According to r2SCAN+rVV10, monoclinic AgZnGaS3 (No. 8) has a calculated widest gap in the density of states around EF of 1.230 eV and a calculated gap between the highest occupied and lowest unoccupied levels of 1.230 eV.

At the HSE06 level, rhombohedral ZnIn2SnO6 (No. 146) shows a calculated widest gap in the density of states around EF of 2.977 eV and a calculated gap between the highest occupied and lowest unoccupied levels of 2.977 eV.

According to HSE06, orthorhombic CdZnSeTe (No. 31) has a calculated widest gap in the density of states around EF of 1.263 eV and a calculated gap between the highest occupied and lowest unoccupied levels of 1.263 eV.

According to HSE06, As substituting for Sb (site 1 of 3) in In2Al2PSb3 (P1) (1 in 12) has a calculated widest gap in the density of states around EF of 0.796 eV and a calculated gap between the highest occupied and lowest unoccupied levels of 0.796 eV.